Computed values

Compound & Symmetry & System & Theory & Remark & Result \\
\hline
antipolar orthorhombic (Pbca) ZrO2 with Zn on 3.12% of the cation sites and compensating vacancies on 1.56% of the O sites & - & clamped to the polar phase's (111) plane at -2% biaxial strain, in its own lowest orientation, one quasi-random Zr31ZnO63 cell & DFT-LDA & not checked against measurements & shortest lattice parameter of the pseudocubic cell 4.961 Å; median of the three pseudocubic lattice parameters 5.011 Å; largest pseudocubic lattice parameter 5.168 Å \\
amorphous SiOₓ with x = 1.75 (modelled as Si40O70) & - & reaction Si-O + HCl → Si-Cl + H-O of one molecule with one Si-O bond, at one 1.63 Å bond picked as typical, with the attacked Si bonded to 4 O, and the leaving O to 2 Si at an angle of 137° to the bond & r2SCAN+rVV10 & the glass is a bond-switching model & change in zero-point energy on forming the prereaction complex from the gas-phase molecule and the empty glass 0.05 eV; ZPE correction to ΔE_rxn (relative to the separated gas molecule and glass) 0.15 eV \\
zinc-blende ZnS & F-43m & Ge on Zn's site, charge 0, atom: Zn with 4 S at 2.32 to 2.33 Å, 3.9 Å from the defect & PBEsol ΔSCF on r2SCAN geometries & such values missed their lab check, which had only other elements & binding-energy shift of the Zn 2p photoemission peak from its position in the defect-free material -0.01 eV \\
a-Ga-Zn-O (cation ratio Ga:Zn = 5:1) & - & Ga atom (bonded to 4 O; 2.69 Å from the defect) at an O vacancy holding two H (charge +2; as one H on metal and a hydroxyl; the missing O was bonded to 3 Ga; nearest metals Ga at 1.8 Å, Ga at 2.0 Å, Ga at 2.2 Å, Ga at 3.1 Å and Zn at 3.6 Å) & r2SCAN meta-GGA & such values missed their lab check; a learned potential made the glass & ⁷¹Ga quadrupolar coupling constant C_Q 10.1 MHz; quadrupole asymmetry parameter η 0.51 \\
IGZO (InGaZnO4) & P2/m & zinc-site magnesium adjacent to a zinc vacancy, no cation disorder, net spin moment per supercell 1 μB in charge state -1 and 0 μB in charge state -2 & HISS + one-dimensional multiphonon theory with HSE06 coupling & one charge is never the lowest (negative U); the carrier changes its orbital on the way; from an extrapolated curve; near or past the s-wave limit, so it only shows fast capture; such values missed their lab check badly, and real capture can be far faster & hole capture cross section by direct multiphonon emission at 300 K for the defect in charge state -2 5.1e-13 cm² \\
Pd monomer on Ru(10-10) & - & - & RPBE & the same calculation in r2SCAN+rVV10 missed its lab check on barriers; the program warned about an electronic state; the slab's magnetism may be an artefact & lowest-barrier direction's hop activation energy 0.298 eV; E_a for hopping along the second-fastest diffusion direction 0.975 eV \\
aqueous cleavage of the Si-O bond of Si(CH3)2-O in the ring Si(CH3)2O(SiH2O) (a cluster model of a low-k organosilicate) by water & - & associative mechanism, in pure water, 3 extra water molecules treated explicitly & DLPNO-CCSD(T)/CBS//B3LYP-D4 plus ωB97M-V/SMD solvation & this method missed its lab check & Gibbs free energy of association of the separated reactants into the reactant complex at 25 °C 24.9 kJ mol⁻¹; Gibbs energy of activation Δ‡G for TS1 measured from the isolated reactants (formation of the Si-O bond, 25 °C) 34.3 kJ mol⁻¹; relative Gibbs energy of the intermediate adduct (25 °C, separated reactants taken as zero) 32.3 kJ mol⁻¹; G_rel(TS2) at 25 °C (Si–O bond rupture, isolated reactants = 0) 59.5 kJ mol⁻¹; free energy of the product complex with respect to the isolated reactants at 25 °C -79.0 kJ mol⁻¹ \\
orthorhombic antimony triselenide & Pnma & antimony-site titanium, 4c site, 5-fold coordinated by selenium, average site–Se distance 2.84 Å & r2SCAN+rVV10 & this charge state isn't settled & Q_Bader(Ti), q = +1 1.68 e; Q_Bader(Ti), q = 0 1.56 e; Q_Bader(Ti), q = -2 1.58 e \\
α-cristobalite SiO2(101) slab with 4.9 single Si–OH groups per square nanometer of surface & - & reaction O-H* + Si(OEt)4 + MeNH2 → O-Si(OEt)3* + EtOH + MeNH2 (first ligand exchange), periodic cell with a 1.63 nm² cross section & r2SCAN+rVV10 & this method missed its lab check on barriers & ΔE‡ relative to the adsorbed reactants 0.65 eV; E(TS) − E(separated reactants) -1.50 eV; backward activation energy from the adsorbed product complex 0.99 eV; overall kinetic barrier (largest E_later − E_earlier over all pairs of states, counting desorption) 1.72 eV \\
3-atom Pd cluster on the clean buckled-dimer Ge(100)-p(2×2) surface & - & most stable structure found, including reactions with the surface & r2SCAN+rVV10 & this method missed its lab check; an atom lies within the surface; the lowest form lies wholly beneath the top layer; it reacts with the surface, and a lower structure may well be missing & energy gain per atom on clustering of isolated adatoms (positive if clustering is favorable) -0.08 eV; average energy per atom needed to remove all atoms of the cluster from the surface to vacuum as free atoms 4.40 eV \\
hexagonal La2O3 & P-3m1 & Ge on La's site next to interstitial O, charge -1, C1 but nearly Cs symmetry, local vibrational mode: the 4th highest of 5, mostly of atoms other than the defect's O & r2SCAN meta-GGA & its lab check passed, but had no case like this; the structure may be metastable in r2SCAN; the structure changed as it relaxed & change in harmonic vibrational wavenumber when one ¹⁶O located 2.88 Å from the defect's oxygen is replaced by ¹⁸O -25.8 cm^-1 \\
molybdenum phosphide (MoP) & P-6m2 & molybdenum-site osmium, Δμ_i ≤ 0 and vacancy E_f ≥ 0 as the only bounds on the rich limits, no limits from other compounds & RPBE on r2SCAN geometries & not checked against measurements & solution energy of Os under Mo-rich conditions, relative to bulk Os 1.49 eV; solution energy of Os under P-rich conditions, relative to bulk Os 0.23 eV \\
non-crystalline In–Ga–Zn oxide with [In]:[Ga]:[Zn] = 1:4:1 & - & Ga atom (bonded to 4 O; 3.52 Å from the defect) at an O vacancy (charge 0; the missing O was bonded to 3 Ga; nearest metals Ga at 1.2 Å, Ga at 1.7 Å, Ga at 3.0 Å, Zn at 3.1 Å and Ga at 3.5 Å) & r2SCAN meta-GGA & such values missed their lab check; a learned potential made the glass & ⁷¹Ga quadrupolar coupling constant C_Q 22.3 MHz; quadrupole asymmetry parameter η 0.75 \\
Ga2O3 (amorphous) & - & O atom (bonded to 3 Ga; 3.70 Å from the defect) at interstitial H (charge -1; as a hydroxyl; nearest metals Ga at 2.4 Å, Ga at 2.6 Å, Ga at 2.6 Å, Ga at 2.7 Å and Ga at 2.8 Å) & r2SCAN meta-GGA & such values missed their lab check; a learned potential made the glass; metals trap two of the electrons; includes a lasting rearrangement of the glass & ¹⁷O C_Q 7.57 MHz; quadrupole asymmetry parameter η 0.09 \\
aqueous cleavage of the Si-B bond of SiF3-BH3⁻ (a cluster model of boron-doped silicon) by F⁻ & - & explicit solvation by 3 further H2O, 1 mol dm⁻³ etchant, by an associative mechanism & ωB97M-V/C-PCM//B3LYP-D4 & this method missed its lab check; continuum solvation is poor at so high a charge & ΔG‡ at 25 °C (maximum rise in G from the reactants or any prior minimum) 137.4 kJ mol⁻¹; base-10 logarithm of the per-bond Eyring rate in s⁻¹ at 25 °C and an etchant concentration of 1 mol L⁻¹ -11.3 \\
O migration along the N-terminated Rh(111)/TiN(111) coincidence interface & - & 16:13 surface unit cells, twist angle 13.9°, in-plane strain in TiN of -0.4% and -0.4% & DFT (PBEsol) & the same calculation in r2SCAN missed its lab check; an idealized interface & energy penalty for substitutional occupancy by O relative to its most stable state there 0.00 eV \\
[Bi(CH3N5)(OH)2(H2O)3]+ in water & - & distorted octahedral, singlet, ligand bound by 1 ring N, protonated at ring N; ligand, in any protonation state: 5-aminotetrazolate & B3LYP-D4/C-PCM with no outer waters & - & highest harmonic frequency 3840 cm^-1 \\
non-crystalline In–Ga–Zn oxide with [In]:[Ga]:[Zn] = 2:1:3 & - & In atom (bonded to 6 O at 2.12 to 2.31 Å), undefected host, quenched structure no. 4 & r2SCAN meta-GGA & such values missed their lab check, which had only other elements; a learned potential made the glass; the sign means little, as η is near 1 & ¹¹⁵In quadrupolar coupling constant C_Q 167 MHz; quadrupole asymmetry parameter η 0.91 \\
C-type yttria & - & yttrium-site aluminum adjacent to an oxygen vacancy, charge -1, spin 1/2, on the Y site with 6 O at a mean 2.28 Å, about C1 symmetry, nucleus: O with 1 Al at 1.80 Å and 3 Y at 2.30 to 2.39 Å, 4.39 Å from the atom with the most spin & DD-PBE0 on HSE06 geometries & the sign means little, as η is near 1 & quadrupolar coupling constant χ of oxygen-17 -0.87 MHz \\
non-crystalline In–Ga–Zn oxide with [In]:[Ga]:[Zn] = 1:1:4 & - & O atom (neighbours Ga at 1.85 Å (which has 4 O), Zn at 1.91 Å (4 O), In at 2.11 Å (5 O)), undefected host, quenched structure no. 5 & r2SCAN ΔSCF & not checked against measurements; a learned potential made the glass & O 1s core-level binding energy shift relative to the O average in the defect-free film -0.41 eV \\
Ag at the coherent interface of Ir(111) with Ru(0001) & - & most stable site, one solute atom per 0.77 nm², matched at 1:1 surface cells, rotated by 0°, Ru strained by 0.5% and 0.5% & r2SCAN meta-GGA & an idealized interface, with no sites tried inside the Ru & shortest Ag-Ir distance from the solute 2.75 Å; q_Bader of the Ag solute 0.20 e; Ag solute Voronoi volume 14.9 Å³ \\
pristine (111) facet of Ni & - & ordered monolayer of the thiol C11H24S (R-SH → RS* + ½ H2, R = undecyl), 4.81 molecules per square nanometre, with 1 in the computational cell & r2SCAN+rVV10 on rev-vdW-DF2 geometries & this kind of calculation missed its lab check; such changes were mostly too negative & work-function modification Δϕ due to the coating -1.67 eV \\
β-silicon nitride & - & silicon-site magnesium adjacent to a silicon antisite on the nitrogen site, N site type: 3 × Si at mean 1.73 Å, spin polarization 1 μB at q = +2 and 0 μB at q = +1, metastable minimum used for q = +2 & HISS & such barriers missed their lab check, and real ones can be far lower & electron capture barrier from Marcus theory (initial charge state +2) 2.17 eV; hole capture barrier E_b (classical, CCD, initial charge state q = +1) 0.19 eV; Marcus barrier for hole capture in charge state +1 0.12 eV \\
a-Ga-Zn-O (cation ratio Ga:Zn = 1:1) & - & O atom (neighbours Zn at 1.87 Å (which has 4 O), Zn at 1.99 Å (4 O), Zn at 2.00 Å (4 O), Zn at 2.28 Å (5 O)), pristine structure from quench run 4, 1 eV line broadening, absolute energy scale set by the measured peak of ZnO & LAK with a full core hole on r2SCAN geometries & not checked against measurements; a learned potential made the glass & O K-edge absorption intensity at the top of peak 1 of 2 (as a cross section) 0.95 Mb; oxygen K-edge photoabsorption cross section at peak 2 of 2 0.98 Mb \\
step Al(C2H5)3I* + Cu* -> Al(C2H5)2I* + Cu(C2H5)* over Al/Cu-terminated θ CuAl2(101) & - & - & harmonic transition-state theory on RPBE//rev-vdW-DF2 & a bond is so stretched that an adsorbate may be little more than its pieces; a lower path, on which other bonds change too, may exist; only an estimate, as no saddle converged & log10 of the reverse rate constant in s⁻¹ at 300 °C, per site at unit coverages 2.9 \\
wet-chemical oxidation of the Ge-Ge bond in the germanium model cluster GeH2(OH)-GeH3 by aqueous H2O2 containing F⁻ & - & 3 additional explicit solvent waters, etchant standard state 1 mol/L, etchant pieces together from the start, non-lowest alternative, multistep oxidation & PBE0-D3(BJ)/SMD//B3LYP-D4 & this method missed its lab check; rough, as a constrained structure stands in for a saddle; ωB97M-V's barriers for Ge and SiGe are far above those from measured etch rates & ΔG‡ at 25 °C (maximum rise in G from the reactants or any prior minimum) 123.2 kJ mol⁻¹ \\
rock salt magnesium oxide & - & oxygen-site nitrogen adjacent to hydrogen in an interstitial position, charge +1, Cs but nearly C3v symmetry, local vibrational mode: the 2nd highest of 3, a bend or wag of H across its bond to N & r2SCAN meta-GGA & - & harmonic frequency ω 1177 cm^-1; ω_harm (defect H → D) 860 cm^-1; harmonic wavenumber (²⁶Mg in place of ²⁴Mg at a Mg 1.88 Å from the defect's H) 1175 cm-1 \\
titanium (Ti) & P63/mmc & interstitial F at the I2 stacking fault on (0001) & RPBE on r2SCAN geometries & not checked against measurements; the reference site may not be converged & segregation energy at the lowest-energy site in the fault (negative = bound) -0.203 eV \\
the gas-phase reaction Ta(SiH3)F4 → Ta(SiH3)F3 + F & - & - & a collision-limit estimate on CCSD(T)//PBE0-D3(BJ) & not checked against measurements & log10 of the upper limit to the high-pressure-limit rate constant (s⁻¹) at 200 °C -46.9; log10 of the upper limit to the high-pressure-limit rate constant (s⁻¹) at 300 °C -35.6; log10 of the upper limit to the high-pressure-limit rate constant (s⁻¹) at 400 °C -27.7 \\
non-crystalline In–Ga–Zn oxide with [In]:[Ga]:[Zn] = 10:1:1 & - & In atom (bonded to 6 O at 2.04 to 2.35 Å), undefected host, quenched structure no. 6 & HSE06 on r2SCAN geometries & such values missed their lab check, which had only other elements; a learned potential made the glass; the sign means little, as η is near 1 & ¹¹⁵In quadrupolar coupling constant C_Q 283 MHz \\
perovskite BaTiO3 with 6 Ba replaced by Sr and 6 Ti by Zr in a supercell of 8 formula units & - & single SQS, fully relaxed, space group Cc, pseudocubic a ≤ b ≤ c & r2SCAN+rVV10 & not checked against measurements & a 4.074 Å; b 4.074 Å; unit-cell edge length c 4.089 Å; formula unit volume V_fu 67.86 Å³ \\
non-crystalline In–Ga–Zn oxide with [In]:[Ga]:[Zn] = 3:1:1 & - & O atom (bonded to 3 In at 2.07 to 2.17 Å), undefected host, quenched structure no. 8 & r2SCAN meta-GGA & such values missed their lab check; a learned potential made the glass & ¹⁷O C_Q 4.24 MHz; quadrupole asymmetry parameter η 0.60 \\